Simulation summary

Compound, Space group, Case, Theory, Remark, Change in unrelaxed cleavage energy per Sc atom with respect to the pristine crystal [eV], Maximum traction under rigid separation (estimated at the r2SCAN peak-traction opening) [GPa], "Estimated change in peak cohesive stress (σ_max − σ_max,pure)/σ_max,pure at the r2SCAN peak-traction opening [%]"
Cu, Fm-3m, "cleavage through a sheet of Sc on Cu sites in the (111) plane, 4.52 Sc per nm² or 1 per 4 primitive cells of the plane, neutral cell, cut between atomic planes 2.06 Å apart", r²SCAN+rVV10 on r²SCAN geometries, not checked against measurements, -0.40, 21.6, -10.1